formula & symmetry & system & method & result \\
\hline
BaMg2Cu2 & I4/mmm & on the lattice of CaMg2Cu2 & MACE-MPA-0 (machine-learned potential) & lowest zone-center optical phonon frequency (negative if imaginary) 110.1 cm⁻¹ \\
D022 Ni$_3$Mo & - & - & LDA & electronic density of states near the Fermi level (within about 0.2 eV) 0.760 states/eV per atom; mean magnitude of the group velocity on the Fermi surface 3.085 10⁵ m/s \\
Al$_3$AsSb$_2$ & I$\bar{4}$m2, no. 119 & - & PBEsol & K$_0$ 59 GPa \\
Ti$_2$SiO & R3m, no. 160 & - & r2SCAN & electronic density of states near the Fermi level (within about 0.2 eV) 0.635 states/eV per atom; mean magnitude of the group velocity on the Fermi surface 2.530 10⁵ m/s \\